First-principles data

Compound  Space group  Theory  Fermi-level DOS including spin-orbit effects [per eV per atom]
intermetallic CuAu₆Zn  P4/mmm  r2SCAN  0.30